DFT results

compound  system  theory  remark  IR intensity per cell from the dynamic dipole normal to the surface [km/mol]
(101)-oriented alpha-cristobalite SiO2 with 4.9 Q3 Si-OH surface sites per nm²  band of the O-H stretch of hydrogen-bonded OH bonded to Si (one mode per cell) at the reacting site after the step Hf-O-H* + Zr(NMe2)4 → Hf-O-Zr(NMe2)3* + HNMe2 (earlier: HfCl4 binds at O-H and loses Cl as HCl, then H2O replaces the grafted group's Cl with OH, releasing HCl (three times)), cell covering 1.6 square nanometres  r2SCAN+rVV10  not checked against measurements; the product may have lower forms  1300